[PBE0-D3(BJ)] gas-phase reaction Co(iPrCp)2 → Co(iPrCp) + iPrCp (remark: a ground state's spin is unsure): shortest Co-C distance to the leaving group in the reactant geometry = 2.073 Å, largest Co-C separation between the centre and the leaving ligand in the reactant = 2.134 Å, total bond order to the leaving ligand (Wiberg-Mayer analysis) = 1.22, total Bader charge of the departing ligand in the reactant complex = -0.37 e, De (frozen fragment geometries) = 385 kJ mol⁻¹
[PBE0-D3(BJ)] the gas-phase reaction CoCp(cod) → Co(cod) + Cp, cod: 1,5-cyclooctadiene: shortest Co-C distance to the leaving group in the reactant geometry = 2.056 Å, largest Co-C separation between the centre and the leaving ligand in the reactant = 2.100 Å, total bond order to the leaving ligand (Wiberg-Mayer analysis) = 1.14, total Bader charge of the departing ligand in the reactant complex = -0.32 e, De (frozen fragment geometries) = 421 kJ mol⁻¹